Within r2SCAN+rVV10, the reaction GeH3* + H* → GeH2* + H2(g) (elimination from an adsorbed fragment; the group's H leaves with the other site's H, and its Ge atom bonds to that site) at two neighbouring rebonded atoms at a step's foot (Si-GeH3 and Si-H) on H-covered Si(001)-(2×1) with rebonded SB step edges, apart from the reacting sites (4.73 nm² simulation cell) is found to have a length of the newly formed Ge-Si bond in the product of 2.47 angstrom.